With ωB97M-V without VV10//ωB97X-D3(BJ), we obtain for gaseous SiMe3(dmae) (name: (2-dimethylaminoethoxy)trimethylsilane) a net dipole moment of 1.76 D. Calculations on Cu at the symmetric (11-21)[1-100] tilt GB in Ru (hcp) (sitting substitutionally on Ru positions, solute excess counted as 1.19 solute atoms per nm²) with PBEsol + Landauer transport (remark: the same calculation in r2SCAN missed its lab check on pure metals' clean boundaries; may not be converged) yield a solute-induced increase in specific grain boundary resistance of 0.064 fΩ m², an ASR (area-specific resistance) of 0.462 fΩ m², a mean reflection coefficient for electrons of 41.9 % and a Landauer G/A of 0.9069 ×10¹⁵ S/m². With r2SCAN ΔSCF on r2SCAN+rVV10 geometries, we obtain for an O atom (bonded to C, and to Zr of the surface; accepting an H bond from O) of intact adsorbed acetylacetone (enol) on bare monoclinic ZrO2(-111) (coverage 0.75 per nm²) (remark: its lab check passed, but had no case like this; at best metastable, as a reacted form is lower) an O 1s binding energy (referenced to the vacuum level of the adsorbate-free surface, calibrated to one measured line) of 535.95 eV, an EB(O 1s) − EB(substrate O 1s) of 0.80 eV, an initial-state O 1s chemical shift referenced to the substrate signal of -0.04 eV and an O 1s core-level shift from the substrate line (final-state part only) of 0.84 eV. With ωB97X-D3(BJ), we obtain for the product complex of the gas-phase ligand exchange AlH(CH3)2 + AlI3 → AlH(CH3)I + Al(CH3)I2 (singlet) a r(Al–C) for the bond made in the reaction of 1.93 Å and a Mayer bond order of the Al–C bond formed in the reaction of 1.17. With PBEsol (partly with r2SCAN force constants) + T-matrix and Boltzmann transport, we obtain for the Mgᵢ defect in GaP (q = +2, defect density 1×10²⁰ cm⁻³, without phonon-carrier scattering) (remark: the same calculation in r2SCAN missed its lab check on dopants that give free carriers; the defect's scattering is probably a little low) a mean phonon relaxation rate due to defect scattering at 0.5 THz of 0.0047 ns⁻¹, a mean phonon relaxation rate due to defect scattering at 1 THz of 0.10 ns⁻¹, a mean phonon relaxation rate due to defect scattering at 1.5 THz of 0.95 ns⁻¹, a mean phonon relaxation rate due to defect scattering at 2 THz of 7.6 ns⁻¹ and a mean phonon relaxation rate due to defect scattering at 3 THz of 73 ns⁻¹. With HSE06 on r2SCAN geometries, we obtain for an O atom (bonded to 1 In, 2 Ga and 1 Zn; 3.08 Å from the defect) at an O vacancy holding one H (charge +1; as H on metal; the missing O was bonded to 2 Ga and 1 Zn; nearest metals Ga at 1.8 Å, Zn at 1.8 Å, Ga at 2.9 Å, Zn at 3.8 Å and Ga at 3.9 Å) in a-InGaZnO₄ (remark: such values missed their lab check; a learned potential made the glass) an electric quadrupole coupling constant C_Q of the O-17 nucleus of 3.54 MHz. With PBE0-D3(BJ), we obtain for gaseous Si(CH2tBu)(OMe)3 a permanent electric dipole moment of 1.05 D, a highest occupied molecular orbital (HOMO) energy of -7.78 eV, a theoretical E_LUMO − E_HOMO of 7.56 eV, a zero-point vibrational energy of 732.3 kJ/mol, a molar entropy under standard conditions of pressure, 298 K of 556 J/(mol K) and a calculated harmonic wavenumber of the strongest IR absorption band of 1147 cm^-1. Calculations on a Ga atom (neighbours O at 1.85, 1.93, 1.97 and 1.99 Å; H at 1.95 Å; nearest metal Zn at 2.90 Å; 1.95 Å from the defect) at interstitial H (charge 0; as H on metal; nearest metals Zn at 1.7 Å, Ga at 1.9 Å, Ga at 2.7 Å, Zn at 2.9 Å and Ga at 2.9 Å) in amorphous gallium zinc oxide with an atomic Ga:Zn ratio of 1:2 with HSE06 on r2SCAN geometries (remark: a learned potential made the glass; the structure isn't a minimum in HSE06; this form is never the stable one in HSE06) yield an atomic s spin population ρs in the PAW sphere of -0.008 electrons, a spin-up minus spin-down p occupancy of the atom's PAW sphere of -0.004 electrons and a d contribution to the atomic spin moment inside the PAW sphere of 0.013 electrons. Calculations on a Si atom (bonded to 3 O at 1.64 to 1.65 Å and 1 Si at 2.42 Å; 1.5 Å from the defect's centre; 1.3 Å into the amorphous SiO2 from the interface) at an O vacancy (charge 0; 2.6 Å into the amorphous SiO2 from the interface) in a stack of SiO2 on Si(001) under 1.5% biaxial tension with HSE06 ΔSCF (remark: atoms' shifts narrowly missed their lab check; one small model of the interface; the frozen core made Si's shifts 12% too large in test molecules) yield a XPS binding-energy shift of Si 2p from the same atom's defect-free value of -0.63 eV. Calculations on an S atom (in CH3O3S; bonded to 3 O and C) of reacted MeSO3H (split into CH3O3S (on Hf) and H (on O)) on hydroxylated (-111) surface of monoclinic HfO₂ with 2.3 terminal and 2.3 bridging OH groups per nm² (coverage = 0.76/nm2) with HSE06 ΔSCF on r2SCAN+rVV10 geometries (remark: its lab check passed, but had no case like this; other products may be lower) yield a S 2p3/2 binding energy (referenced to the vacuum level of the adsorbate-free surface, calibrated to one measured line) of 173.60 eV. Calculations on a surface Cu atom (bonded to 9 Cu, and to Cl of the adsorbate; level with the adsorbate-free surface's top heavy atom; one of 4 alike) beside intact adsorbed MoCl5 on bare (111)-oriented copper surface (coverage = 1.14/nm2) with r2SCAN on r2SCAN+rVV10 geometries (remark: may include a change of magnetic state) yield a final-state Bader charge of Cu, including the core-hole charge of 0.64 e. Calculations on hexafluorobutadiene adsorbed on Si(100)-(2×1), with one NH2 and one H on each dimer, and every NH2 on the same side of the row (coverage 0.85 per nm², intact) with rev-vdW-DF2//r2SCAN+rVV10 (remark: not checked against measurements; at best metastable, as a reacted form is lower in r2SCAN+rVV10) yield an E_ads (negative for stable adsorption) of -0.36 eV. With RPBE ΔSCF on r2SCAN+rVV10 geometries, we obtain for an F atom (bonded to Ir of the surface) of reacted CF (split into CO (with O from the slab, on Ir) and F (on Ir)) on Ir(111), with a quarter layer of O in fcc hollows (2×2) (coverage 0.98 per nm²) (remark: its lab check passed, but had no case like this; other products may be lower) a F 1s core-level binding energy (CLBE, Fermi-level reference, aligned to one measured peak) of 681.88 eV. Calculations on the aqueous cleavage of the Si-Si bond of SiH3-SiH3 (a cluster model of silicon) by HF2⁻ (3 further explicit waters, etchant at 1 mol/L, associative path) with ωB97M-V/SMD//B3LYP-D4 (remark: this method missed its lab check; no saddle was found, so a constrained structure stands in for it; in ωB97M-V/SMD it lies below a neighboring minimum, so is no barrier from that side) yield a ΔG‡ of TS2 (Si–Si scission, 25 °C) measured from the separated reactants of 88.5 kJ/mol. Calculations on the dissociation step MoO₂(HBr)(NH)(ad) → MoO₂(NH)(ad) + HBr(ad) on β-Mo₂N(001) with mixed Mo/N termination with rev-vdW-DF2 (remark: this method missed its lab check; only an estimate, as no saddle converged) yield an intrinsic activation energy of the surface step, from the adsorbed reactant of 0.55 eV. Calculations on perovskite SrSnO3 ((110) film at +2% biaxial strain, space group Pnma) with HSE06 on r2SCAN+rVV10 geometries (remark: not checked against measurements) yield a theoretical VBM–CBM gap of 3.36 eV.